DFT results

* Ta4Cr2C3 (#156), neutral Cr vacancy (site 1 of 2), 36-atom cell, from the pure elements: r2SCAN energy of formation 3.2 eV